Simulation summary

freestanding (-111)-oriented monoclinic HfO2 (P21/c) thin film with a thickness of 6 cation layers, bare, defects per 44 Å²: 2 Nd on Hf and 1 V_O, dopant position: cation layer 2 (surface = 1) / one-shot HSE06 on r2SCAN+rVV10 orbitals and geometries (remark: the same calculation in r2SCAN+rVV10 missed its lab check; includes a move of the O vacancy to the surface) / segregation energy from the film's middle (negative if favorable): -0.426 eV per Nd
wz-AlN:Ga,Lu with 8.33% Ga and 8.33% Lu as percentages of all cation sites, zero pressure, single Al40Ga4Lu4N48 SQS realization, lowest switching path found with all atoms free to move independently, 48 f.u. / r2SCAN+rVV10 (remark: not checked against measurements) / switching barrier: 86.6 meV per formula unit
amorphous In-Zn oxide (In:Zn = 1:1), 12 O atoms (those within 4 Å of the defect) at interstitial H (charge -1; as H on metal; nearest metals In at 1.9 Å, Zn at 2.0 Å, In at 2.2 Å, In at 3.0 Å and In at 3.4 Å) / r²SCAN (remark: not checked against measurements; a learned potential made the glass; usually not the lowest form at this charge; includes a lasting rearrangement of the glass; without the cell's charged background, about 0.2 eV higher per unit of positive charge) / mean initial-state O 1s binding-energy shift (relative to the same atoms without the defect): -0.13 eV
reactant-side complex (gas-phase protolysis, TaCl5 + CH3CH2OH → Ta(CH3CH2O)Cl4 + HCl), spin multiplicity 1 / PBE0-D3(BJ)//ωB97X-D3(BJ) (remark: not checked against measurements) / enthalpy at 298 K relative to the separated reactants: -86.1 kJ/mol
the first intermediate in the aqueous cleavage of the Si-N bond of Si(OH)3-N(CH3)SiH3 (a cluster model of SiCN) by F⁻, 3 further explicit waters, etchant at 1 mol/L, associative path; at this point: adduct / ωB97M-V/SMD//B3LYP-D4 / Si-N Wiberg bond order (bond to the leaving group): 0.69 / intrinsic atomic orbital charge on the central Si: 1.86 e / intrinsic atomic orbital charge on the leaving N: -1.01 e / Si-F Wiberg bond order (new bond): 0.48
bimolecular surface reaction of RhCl(PF3)2 and Al(CH3)2 adsorbates to Al(CH3)2Cl and Rh(PF3)2 adsorbates on the (100) face of rhodium / optB88-vdW//rev-vdW-DF2 (remark: this method puts whole depositions too far uphill; a bond is so stretched that an adsorbate may be little more than its pieces; a ligand is bound by another atom than usual) / reaction energy (each species adsorbed separately): -0.08 eV
HCN on Si-terminated tetragonal WSi2(112) with 12.1 preadsorbed N atoms per nm², slab area 1.24 × 10⁻¹⁴ cm² per cell / optB88-vdW//rev-vdW-DF2 (remark: the same calculation in rev-vdW-DF2 missed its lab check on clean surfaces; the surface itself rearranges; the layer rearranges into a lower form than its reference; the layer has a lower arrangement that the search missed; may include a further rebuilding of the surface) / adsorption energy (negative if bound): -2.13 eV
otherwise hydrogen-covered (110) surface of silicon, reaction SnH3* + H* → SnH2* + H2(g) (elimination from an adsorbed fragment; the group's H leaves with the other site's H) at two bonded surface atoms (Ge-SnH3 and Ge-H), simulation box cross-sectional area: 1.25 nm2 / rev-vdW-DF2//r2SCAN+rVV10 (remark: not checked against measurements; the path's product lies well above the lowest) / reverse barrier (from the adsorbed products): 0.23 eV
CH3OH* → CH2OH* + H* on Ru(0001) at a p-cymene precoverage of 0.6 nm⁻², 1.59 nm² cell, cymene: p-cymene / rev-vdW-DF2 (remark: not checked against measurements) / reaction energy (each species adsorbed separately): -0.24 eV
Ga vacancy with added 3 H near the interface of Si3N4 on the polar faces of Al0.25Ga0.75N, in Al0.25Ga0.75N, 3.2 Å from the metal-polar Al0.25Ga0.75N(0001)/Si3N4 interface (no. 1) / HSE06 (remark: one site in one model; the defect moves or rebonds away from this site; not checked against measurements) / binding energy (positive if bound) relative to 3 free H atoms (Fermi level at the VBM of Al0.25Ga0.75N): 11.62 eV
α-Ga2O3 (R-3c) with Sn/(Sn+Ga) = 3.12% (1.3×10²¹ cm⁻³), neutral dopants in a periodic supercell, undoped r2SCAN lattice parameters, without SOC / HSE06 on r2SCAN geometries (remark: this method missed its lab check) / calculated change in the band gap (undoped host with as many electrons in jellium): -0.138 eV / optical effective mass (undoped host with as many electrons in jellium): 0.411 m_e / unscreened plasma energy (undoped host with as many electrons in jellium): 2.08 eV
α-quartz silica (space group P3_221, no. 154), Hf at the Si position paired with S at the O position, charge +1, spin 1/2, about C1 symmetry, nucleus: O with 2 Si at 1.60 to 1.62 Å, 3.05 Å from the atom with the most spin, the higher in isotropic coupling's size of 2 such / DD-PBE0 on HSE06 geometries / isotropic ¹⁷O hyperfine coupling a: -2.44 MHz / axial ¹⁷O hyperfine coupling b (A∥ = a + 2b): -1.82 MHz / quadrupole coupling eQVzz/h of ¹⁷O: -5.17 MHz / net spin on the atom (in its Voronoi cell): 0.010 electrons
Si dangling bond (backed by two Si and one O) with added CH3 near the interface of SiO2 on Si0.75Ge0.25(001) strained to Si, 0.8 Å deep in Si0.75Ge0.25, measured from interface 2 / HISS (remark: one site in one model; the site was built around H, so may be tight; a lower structure may be missing; its depth differs with its charge; not checked against measurements) / binding energy (positive if bound) relative to a free CH3 radical (charge 0 before and after): 1.77 eV / binding energy (positive if bound) relative to a free CH3 radical (Fermi level at the VBM of Si0.75Ge0.25): 1.35 eV / binding energy (positive if bound) relative to a free CH3 radical (Fermi level at mid-gap of Si0.75Ge0.25): 1.77 eV / binding energy (positive if bound) relative to a free CH3 radical (Fermi level at the CBM of Si0.75Ge0.25): 1.77 eV
first transition state in the aqueous cleavage of the Ge-Ge bond of GeH3-GeH3 (a cluster model of germanium) by NH2O⁻, 3 further explicit waters, etchant at 1 mol/L, direct path with no adduct; at this point: Ge-O forms and Ge-Ge breaks / B3LYP-D4/C-PCM (remark: the vibrations don't confirm a saddle) / Ge-Ge distance (bond to the leaving group): 3.489 Å / magnitude of the imaginary frequency: 28 cm-1 / Ge-O distance (forming bond): 1.876 Å / angle between the forming bond and the bond to the leaving group: 155 degrees
α-alumina, Ca at the Al position paired with an interstitial H atom, charge +2, spin 1, about C1 symmetry, nucleus: O with 4 Al at 1.87 to 2.19 Å and 1 O at 2.15 Å, with the most spin / DD-PBE0 on HSE06 geometries / isotropic ¹⁷O hyperfine coupling a: -31.5 MHz / axial ¹⁷O hyperfine coupling b (A∥ = a + 2b): -45.0 MHz / quadrupole coupling eQVzz/h of ¹⁷O: -9.63 MHz / net spin on the atom (in its Voronoi cell): 0.549 electrons
monoclinic hafnium oxide, W at the Hf position paired with a vacant O site, charge state -2, S = 1, O site with 3 Hf neighbors at 2.08 Å on average, approximate C1 symmetry / DD-PBE0 on HSE06 geometries (remark: the ground state is unsure) / net spin on all the Hf atoms: 0.25 electrons / net spin on all the O atoms: 0.47 electrons / net spin on all the W atoms: 1.28 electrons
interstitial O near the a-HfO2/a-Al2O3 interface, 1.9 Å from interface 1 in the amorphous Al2O3 layer, with 1 Al and 2 Hf nearest neighbors at charge +2 versus 2 Al and 1 Hf at charge -2 / HSE06 (remark: one site in one model; the glass itself may hold the carrier; the defect moves or rebonds away from this site; not converged with the cell's size; its depth differs with its charge; this method missed its lab check; includes rebonding) / mass-weighted displacement ΔQ between the charge states (+2/0): 20.5 amu^½ Å
amorphous InGaZnO4 cooled from the melt at 270 K/ps, O atom (neighbours Ga at 1.98 Å (which has 5 O), In at 2.07 Å (4 O), In at 2.08 Å (5 O); 3.18 Å from the defect) at an O vacancy (charge +2; the missing O was bonded to 2 In, 1 Ga and 1 Zn; nearest metals In at 2.3 Å, Zn at 2.5 Å, In at 3.0 Å, Ga at 3.3 Å and Ga at 3.4 Å) / LAK with a full core hole on r2SCAN geometries (remark: such values missed their lab check; a learned potential made the glass; includes a lasting rearrangement of the glass) / shift of the onset of the O K-edge absorption (relative to the same atom without the defect): -0.60 eV / shift of the centroid of the O K-edge absorption (relative to the same atom without the defect): 0.16 eV
amorphous indium gallium zinc oxide with an atomic ratio of In:Ga:Zn = 1:1:2, O atom (of a hydroxyl; neighbours Zn at 2.00 Å (which has 4 O), Zn at 2.03 Å (4 O), Zn at 2.11 Å (4 O); H at 0.986 Å; 0.99 Å from the defect) at interstitial H (charge -1; as a hydroxyl; nearest metals Zn at 2.4 Å, Zn at 2.5 Å, Zn at 2.5 Å, Ga at 2.5 Å and Zn at 2.9 Å) / LAK on r2SCAN geometries (remark: such values missed their lab check; a learned potential made the glass; it may ionize in a larger cell; metals trap two of the electrons, and in HSE06 such forms are almost never as stable as charge +1) / quadrupole coupling C_Q of ¹⁷O: -4.54 MHz / field-gradient asymmetry η: 0.27
the aqueous cleavage of the Si-Si bond of SiH2-Si on an edge of a ten-atom cage cut from silicon and capped with H, as on a (100) face (a cluster model of silicon) by acid hydrolysis with H3O⁺, 3 further explicit waters, etchant at 1 mol/L, direct path with no adduct / ωB97M-V/C-PCM//B3LYP-D4 (remark: this method missed its lab check; probably too high, as the hydronium must stay beside the bond) / Gibbs energy barrier at 25 °C (largest rise from the reactants or any minimum reached first): 190.2 kJ/mol / log10 of the Eyring rate per bond in s⁻¹ (25 °C, 1 mol/L of etchant): -20.5
bare monoclinic ZrO2(-111), F atom (bonded to Cl, and to Zr of the surface; one of 2 alike) of intact adsorbed ClF3, coverage 0.75 per nm² / r2SCAN+rVV10 (remark: at best metastable, as a reacted form is lower) / bond length F-Cl: 1.90 Å / bond length F-Zr (to the surface): 2.25 Å / height above the adsorbate-free surface's top heavy atom: 1.2 Å
HCl-mediated splitting of the Al–O bond in the Al(OH)2(H2O)-OSi(OH)3 cluster model of aluminum silicate in aqueous media, 1 M pre-complexed etchant, +3 explicit H2O, new metal-ligand bond forms first / ωB97M-V/SMD//B3LYP-D4 (remark: this method missed its lab check; the metal has fewer neighbors than in many solids, so may react far more easily than its film; the metal may hold too few waters; ωB97M-V's barriers on metals are below measured ones; forms with a further bridge, which can be much lower, were left out) / Gibbs energy barrier at 25 °C (largest rise from the reactants or any minimum reached first): 60.3 kJ/mol / log10 of the Eyring rate per bond in s⁻¹ (25 °C, 1 mol/L of preassociated etchant): 2.2
Tb-doped tetragonal (P42/nmc) Hf0.5Zr0.5O2 with Tb on 6.25% of cation sites and compensating vacancies on 1.56% of O sites, zero external stress, random alloy modelled by one Hf15Zr15Tb2O63 SQS / HSE06 (remark: the same calculation in r2SCAN+rVV10 missed its lab check; functionals disagree widely) / mean static permittivity (at fixed strain): 52.0 / lowest principal static permittivity (at fixed strain): 21.1 / middle principal static permittivity (at fixed strain): 61.3 / highest principal static permittivity (at fixed strain): 73.5
fragmentation of surface-bound SiFN(CH3)2 into N(CH3)2 and SiF adsorbates on ZrSi2(021) (Si as the terminating layer, unit cell edges c < a < b) / RPBE//rev-vdW-DF2 (remark: not checked against measurements) / reaction energy (each species adsorbed separately): -0.52 eV
Si4O5N2 on Si(001), O atom (bonded to 2 Si at 1.61 to 1.68 Å with an angle of 119°; 3.2 Å from the defect's centre; 0.6 Å into the Si from the interface) at a Si dangling bond (backed by three Si, a model of the Pb1 centre) with P in place of the Si (charge 0; 0.9 Å into the Si from the interface) in a stack / r2SCAN ΔSCF on HSE06 geometries (remark: atoms' shifts narrowly missed their lab check; one small model of the interface) / core-level O 1s binding-energy shift (relative to the same atom without the defect): 0.09 eV
tetragonal (P42/nmc) HfO2 with Eu on 18.8% of the cation sites and compensating vacancies on 4.69% of the O sites, stress-free, one quasi-random Hf26Eu6O61 cell / r2SCAN+rVV10 (remark: the tetragonal cell is distorted, and is tetragonal only on average; the atoms moved further after the cell was relaxed, which leaves some stress; nearer to cubic than to tetragonal) / mean Born effective charge of Eu: 4.06 e / mean Born effective charge of Hf: 5.19 e / mean Born effective charge of O: -2.61 e
an extra W atom in borosilicate glass with four B to 15 Si, Fermi level at mid-gap / HSE06 on r2SCAN geometries (remark: not checked against measurements; the glass is a bond-switching model; no lower charge was tried) / most stable charge state: 0.00 e
hydrogenated amorphous silicon, with 10% H (modelled as H12Si108), reaction Si-Si + CH3OH → Si-OCH3 + H-Si of one molecule with one Si-Si bond, at one 2.36 Å bond picked as typical, with the attacked Si bonded to 4 Si, and the leaving Si to 4 Si at angles of 88°, 102° and 111° to the bond / r2SCAN+rVV10 (remark: barely checked against measurements; a learned potential made the glass; probably about 0.2 eV too low, to judge by coupled cluster on molecules; the highest of 3 saddles) / activation barrier (from the molecule's lowest state beside the bond): 3.02 eV
gaseous NbF5(thf), name: pentafluoro(tetrahydrofuran)niobium / ωB97X-D3(BJ) / largest F-Nb-O angle: 180 degrees
RuSi (space group Pm-3m), Ni migration by the vacancy mechanism, on Ru's site, paired with a vacancy of Ru / PBEsol on r2SCAN geometries (remark: the same calculation in r2SCAN missed its lab check; an upper bound) / activation energy of diffusion at a fixed vacancy concentration: 3.37 eV
O diffusion along the coincidence interface between Mo (110) and the (0001) face of β-Si3N4, coincidence-site match of 15:2 surface cells, θ = 19.5°, Si3N4 strain 3.6%, 1.5% / PBEsol (remark: the same calculation in r2SCAN missed its lab check; an idealized interface; metastable, as the host can rebuild around the defect; some host atoms leave their sites in the lowest form) / energy of the interstitial O above the most stable state of O there: 0.00 eV
aluminum (110) (clean starting surface, added oxygen coverage 6.7 nm⁻²), recoil ejection of Al from the surface, 0 K, 0.90 nm² cell, one trajectory: Al kicked outward along the normal with 8.683 eV, 7 Al-Al and 4 Al-O bonds to the surface, 1.75 Å below the topmost atom / r2SCAN molecular dynamics / magnetic moment within the Al's atomic spheres (at 67.09 fs): 0.00 μB / magnetic moment within the Al's atomic spheres (at 84.18 fs): 0.06 μB / magnetic moment within the Al's atomic spheres (at 99.18 fs): 0.08 μB